First-principles data

the Mg-Pd-Ag compound Mg$_{3}$PdAg$_{2}$ (space group #123) was studied in r²SCAN, where its R(450 nm) equals 72 %, its R(550 nm) equals 71 %, its R(633 nm) equals 75 % and its R(650 nm) equals 79 %.